LDA predicts that calcium niobium nitride (Ca2NbN3) (C2/c) has a calculated minimum vertical band gap of 1.357 eV.
GGA-PBEsol gives a (11-20)-oriented surface of intermetallic PdNi3In6 (P3m1) (t_film = 6.6 Å) (remark: doubtful) an electronic density of states near the Fermi level (within about 0.2 eV) of 0.493 states/eV per atom.
r²SCAN predicts that yttrium iridium rhodium boride (Y2Ir4RhB4) (Fmmm) has a lattice parameter a of 5.483 Å, a unit-cell parameter b of 9.687 Å and a lattice constant c of 11.35 Å.
r²SCAN predicts that an As-for-S substitution (site 2 of 4) in Cd8S4SeTe3 (Pm) (substitution level 1/8) has a calculated widest gap in the density of states around E_F of 0.635 eV and a calculated electronic gap between occupied and empty levels of 0.000 eV.
GGA-PBEsol gives the (11-20) surface of TiCu2Al4 (R3m) (4.2 Å film) a surface energy of 1.4 J/m2.
LDA predicts that a neutral Hf monovacancy (next to 6 S) in a sheet of Hf2SnS5Se (27-atom host supercell) has a calculated widest gap in the density of states around E_F of 0.922 eV and a calculated electronic gap between occupied and empty levels of 0.922 eV.
optB88-vdW gives Sb substituting for Te (site 1 of 3) in Cd3HgSeTe3 (P1) (1 in 12) a calculated electronic gap between occupied and empty levels of 0.000 eV.
r2SCAN+D3(BJ) gives Li substituting for Pt in 1T-PtS2 (P-3m1) (1 in 9) (remark: doubtful: the k-mesh, or the interpolation on it, may be too coarse) a lattice constant c of 4.851 Å.
TM predicts that a Ni-for-Al substitution in D03-ordered Fe3Al (substitution level 1/8) has an electronic density of states near the Fermi level (within about 0.4 eV) of 0.927 states/eV per atom, a spin polarisation near the Fermi level of -48.61 %, a total magnetic moment per cell of 55.57 μB and a maximum site-projected spin moment of 2.442 μB.
SCAN+rVV10 predicts that copper rhenium cobalt silicide (Cu2ReCo3Si3) (Amm2) has an electronic density of states near the Fermi level (within about 0.4 eV) of 0.541 states/eV per atom.
r²SCAN gives a Rb-for-Ba substitution in orthorhombic perovskite BaTiO3 (substitution level 1/8) (remark: doubtful) a total magnetic moment per cell of 0.332 μB and a maximum site-projected spin moment of 0.026 μB.
GGA-PBEsol gives a (100)-oriented surface of intermetallic Y2Rh2Zn (C2/c) (t_film = 19.1 Å) an electronic density of states near the Fermi level (within about 0.2 eV) of 0.567 states/eV per atom.
rMS-RPBEl gives a Cl-for-S substitution (site 3 of 4) in PtSTe (Pm) (substitution level 1/16) an electronic density of states near the Fermi level (within about 0.4 eV) of 0.321 states/eV per atom.
r2SCAN+rVV10 gives Mn substituting for Sc in wolframite-type ScNbO4 (P2/c) (1 in 4) a total magnetic moment per cell of 4 μB and a maximum site-projected spin moment of 3.441 μB.
GGA-PBEsol gives a (10-10)-oriented surface of intermetallic MoCo2 (P6_3/mmc) (t_film = 12.0 Å) a calculated E_g of 0.0 eV.
HSE predicts that a (100)-oriented surface of indium gallium phosphide (In3Ga2P5) (I-4m2) (t_film = 4.0 Å) has a surface energy of 0.6 J/m2.